First-principles data

| crystal | symmetry | system | method | remark | result |
|---|---|---|---|---|---|
| Al4AgNi3 | P4/mmm | neutral aluminum-on-silver antisite defect, calculated in a cell of 32 atoms | GGA-PBEsol | - | density of states within about 0.4 eV of the Fermi level 0.322 states/eV per atom |
| Ru6Ta5Zr | P2/m | (001) face, 6.8-Å-thick slab | rMS-RPBEl | doubtful: it includes the strain energy of another functional's geometry | surface energy 2.3 J/m2 |
| In3Zr3Sc | P63/m | (0001) face, 4.9-Å-thick slab | r2SCAN meta-GGA | - | mean distance to the nearest neighbour 3.046 Å; distance between the film's outermost nuclei 2.692 Å; shortest distance between two atoms 3.002 Å |
| PbGe2Br6 | R-3m | neutral lithium interstitial, relative to the pure elements, supercell of 36 atoms | r2SCAN+rVV10 | doubtful: the cells may differ in a second way, such as a distortion that only some of them made, so their differences needn't come from the stated change | defect formation energy -0.6 eV |
| InO | I4/mmm | Pb substituting for In, 5.56% Pb | BEEF-vdW | - | calculated gap between filled and empty levels 0.000 eV |
| pyrite-type PtN2 | - | tellurium atom occupying a platinum lattice site, sublattice concentration 1/8 | DD-r2SCANH | - | calculated widest gap near the Fermi level 0.661 eV |
| IrCuS2 | P21/m | tin atom occupying an iridium lattice site, sublattice concentration 1/8 | SevenNet-0 (machine-learned potential) | - | substitution energy -0.1 eV |
| Sn2AlZr5 | C2/c | neutral interstitial zirconium, calculated in a cell of 32 atoms | r2SCAN meta-GGA | - | density of states within about 0.4 eV of the Fermi level 0.758 states/eV per atom |
| BaAl2Sn2 | P4/nmm | (100) surface, 10.1 Å film | PET-OMAD-S (machine-learned potential) | - | surface energy 0.5 J/m2 |
| ZnBaOS | Pca21 | (100) face, 15.6-Å-thick slab | vdW-DF3-opt1 | - | calculated smallest direct gap 1.804 eV |
| InCl3 | C2/m | - | HSE06+D3 | - | volume 28 Å³/atom |
| D0c AlPt3 | - | antimony atom occupying a platinum lattice site (site 1 of 2), sublattice concentration 1/24 | HSE06 hybrid DFT | - | substitution energy 0.0 eV |
| MnCu2Zn6 | C2/m | (001) surface, 11.3 Å film | HSE06 hybrid DFT | not the ground state; doubtful | spin polarisation near the Fermi level -10.21 % |
| In4Cr2SeS7 | Cm | - | HSE06 hybrid DFT | - | net moment 0.5 μB/atom |
| In5P2As2Sb | Cm | (010) face, 4.3-Å-thick slab | r2SCAN meta-GGA | - | calculated smallest direct gap 2.000 eV |
| Ca3PtGa3Sn2 | P-62m | - | PET-MAD-S 1.6 (machine-learned potential) | - | energy of formation -0.7 eV/atom |
| Re2Mo2S5Te3 | Pm | neutral tellurium-site vacancy (site 1 of 3), relative to the pure elements, supercell of 48 atoms | optB88-vdW | doubtful: it includes the strain energy of another functional's geometry | defect formation energy 0.9 eV |
| Al2FeMn | I-4m2 | - | MACE-MPA-0 (machine-learned potential) | - | energy of formation -0.2 eV/atom |
| Ti8C4O3 | C2/m | germanium atom occupying a carbon lattice site (site 3 of 3), sublattice concentration 1/8 | N12 | doubtful: it includes the strain energy of another functional's geometry | substitution energy 3.7 eV |
| Ge7Si7C2 | Cm | neutral hydrogen interstitial, calculated in a cell of 32 atoms | HSE06 hybrid DFT | doubtful | net spin moment of the cell 0.000 μB; largest spin moment on one atom 0.001 μB |
| Sc4Sb3Se | Pmm2 | tellurium atom occupying a selenium lattice site, sublattice concentration 1/4 | r2SCAN meta-GGA | - | substitution energy 0.7 eV |
| Ni3PtCo2 | Amm2 | (010) face, 7.7-Å-thick slab | GGA-PBEsol | - | mean distance to the nearest neighbour 2.381 Å; distance between the film's outermost nuclei 6.422 Å; shortest distance between two atoms 2.317 Å |
| Ga4Au2Sc3 | C2/m | (001) face, 7.3-Å-thick slab | HSE12s | - | calculated band gap 0.0 eV |
| Al2CO | R-3m | Sn substituting for Al (next to 6 C), 1 in 16 | DFT-LDA | doubtful: it includes the strain energy of another functional's geometry | substitution energy 4.6 eV |